r2SCAN+SOC predicts that an aluminum-on-silicon substitution (site 1 of 6) in SnSi6C4Ge3 [P1, #1] (1 in 18) has a density of states within about 0.4 eV of the Fermi level of 0.101 states/eV per atom.
PBEsol gives RhCs4O4 [I4/m, #87] (remark: not the ground state) a shear modulus (Hill average) of 7.60 GPa, a Young's modulus (Hill average) of 20.58 GPa, an elastic constant C11 of 37.41 GPa, an elastic constant C12 of 14.55 GPa, an elastic constant C13 of 16.12 GPa and an elastic constant C33 of 44.26 GPa.
PBEsol gives a (110) slab of TaO2 [I41/a, #88] (10.2 Å film) a surface energy of 1.00 J/m².
r2SCAN+rVV10 predicts that a zinc-on-gold substitution (8-fold site) in Ag2Au9Sr3 [C2/m, #12] (1 in 18) has a density of states within about 0.4 eV of the Fermi level of 0.277 states/eV per atom.